DFT results

formula	system	functional	remark	BE(C 1s) relative to the Fermi edge with single-line experimental calibration [eV]
NiSi(010) (clean surface, Pnma indexing, b = shortest axis)	C atom (bonded to H, 2 C and Zr; one of 5 alike) of intact adsorbed ZrCp(NMe2)3, surface coverage 0.44 nm⁻²	RPBE ΔSCF on r2SCAN+rVV10 geometries	its lab check passed, but had no case like this; the thin slab distorts; the surface is metastable, as it has a lower form; partly dissociated, with a bond stretched by over 18%; a charge-transfer final state, so the main line may lie higher	284.82